{"formula": "(110) TaRb₃Se₂Po₂ surface", "sg": "Fmm2", "case": "film 12.7 angstroms in thickness", "xc": "r2SCAN", "electron affinity (EA) [eV]": 3.1}
{"formula": "(110) NaFr₂AsBr₆ surface", "sg": "Fm3̄m", "case": "film 11.7 angstroms in thickness", "xc": "PBEsol", "electron affinity (EA) [eV]": 3.7}